Calculated properties

Within r2SCAN+rVV10//rev-vdW-DF2, loss of one Cl atom from adsorbed SiCl<sub>2</sub>I<sub>2</sub> to the surface, forming SiClI<sub>2</sub>* and Cl*, on Si-terminated TiSi<sub>2</sub> (C54) (111) (remark: not checked against measurements) is found to have a Δ<sub>r</sub>E for separately adsorbed species of -0.82 eV.
A Fe<sub>Ga</sub> center in wurtzite GaN (charge 0, spin 5/2, about C3v symmetry, nucleus: Ga with 4 N at 1.95 to 1.96 Å, 5.19 Å from the atom with the most spin) was studied in PBEsol on HSE06 geometries (remark: the isotropic part lacks core polarization), where its Fermi contact term for ⁶⁹Ga equals -0.94 MHz and its ⁶⁹Ga anisotropic hyperfine parameter b (A∥ = a + 2b) equals 0.14 MHz.
Within r2SCAN meta-GGA, interstitial O near the interface of amorphous SiO2 on amorphous InGaZnO4 (0.4 Å into the amorphous InGaZnO4 from interface 2, bonded to 1 O + 1 Si at charge +1, bonded to 1 Si + 1 Zn at charge -2) (remark: one site in one model; a metastable level in HSE06; the glass itself may hold the carrier; the defect moves or rebonds away from this site; the same calculation in HSE06 missed its lab check) is found to have a 0/-1 trap level above the valence band edge of amorphous InGaZnO<sub>4</sub> of 0.89 eV.
an intermediate species in the vapor-phase ligand exchange of TaBr<sub>5</sub> with AlI<sub>3</sub> producing TaBr<sub>4</sub>I and AlBrI<sub>2</sub> (singlet state, after bond formation but before bond cleavage) was studied in PW6B95-D3(BJ)//ωB97X-D3(BJ) (remark: not checked against measurements), where its enthalpy relative to the separated reactants at 298 K equals -97.3 kJ mol⁻¹.
Within HSE06 on r2SCAN geometries, the Lomer edge dislocation in BAs in F-43m (Burgers vector 1/2⟨110⟩, line along ⟨110⟩, glide plane (001), core structure: 5/7 ring, dipole array with cores 16 Å apart) (remark: not checked against measurements; the crystal between the cell's cores is strongly sheared) is found to have an E<sub>core</sub> + E<sub>el</sub> per unit length, mean of As and B cores of 1.769 eV/Å.
Within PBEsol on r2SCAN geometries, vacancy-mediated gold diffusion in Mo<sub>2</sub>N in I4<sub>1</sub>/amd (replacing molybdenum, with a molybdenum-site vacancy as its partner) (remark: not checked against measurements; the host's order may not be its lowest; the perfect host can distort, which makes this less sure; activation energies built on it missed their lab check) is found to have an E<sub>m</sub> (3D) of 3.25 eV and a maximum saddle-point energy of the dopant-moving jumps, with the lowest dopant–vacancy pair as zero of 2.56 eV.
Within r2SCAN+rVV10, the reaction Al-N + H2 → Al-H + H-N of one molecule with one Al-N bond in amorphous AlN (at one 1.9 Å bond picked as typical, with the attacked Al bonded to 4 N, and the leaving N to 4 Al at angles of 112°, 116° and 121° to the bond) (remark: this method missed its lab check on reaction energies; a learned potential made the glass; other bonds change too; the search is unsure in glasses with a metal; the attacked bond doesn't fully break) is found to have a ΔE<sub>rxn</sub> (vs. free molecule + empty glass, negative = favourable) of 0.69 eV.
Within rev-vdW-DF2, cyclo[CH2CH2CH2CH2CH2CH] adsorbed on Al-terminated RuAl(100) is found to have a nearest surface Al distance from adsorbate C of 2.04 Å and an internal C-C bond length of the adsorbate of 1.53 Å.